First-principles data

HSE06 hybrid DFT run on tetragonal CdZnS₂ (P4̄m2), carriers: electrons finished: smallest principal electron effective mass (HSE06) = 0.19 m₀, maximum eigenvalue of the electron effective mass tensor at the HSE06 level = 0.20 m₀, assured DOS mass md* for electrons from HSE06 = 0.19 m₀, n-type Fermi surface complexity factor Nv*K* from HSE06 = 1, assured Nv*K* for electrons (HSE06) = 1, minimum vertical separation between the two lowest conduction bands near the CBM (HSE06) = 1.91 eV
HSE06 hybrid DFT run on orthorhombic Ba₃CrO₆ (Cmc2₁), carriers: electrons finished: smallest principal electron effective mass (HSE06) = 10.36 m₀, maximum eigenvalue of the electron effective mass tensor at the HSE06 level = 27 m₀, assured DOS mass md* for electrons from HSE06 = 9.42 m₀, n-type Fermi surface complexity factor Nv*K* from HSE06 = 0.9, assured Nv*K* for electrons (HSE06) = 0.9, minimum vertical separation between the two lowest conduction bands near the CBM (HSE06) = 0.00 eV
HSE06 hybrid DFT run on rhombohedral AgCSO₃F₃ (R3̄), carriers: electrons finished: smallest principal electron effective mass (HSE06) = 0.81 m₀, assured DOS mass md* for electrons from HSE06 = 1.80 m₀, n-type Fermi surface complexity factor Nv*K* from HSE06 = 1.8, assured Nv*K* for electrons (HSE06) = 1.8, minimum vertical separation between the two lowest conduction bands near the CBM (HSE06) = 2.85 eV, smallest HSE06 direct gap between the first and second conduction bands near the band edge (up to 5 eV) = 2.85 eV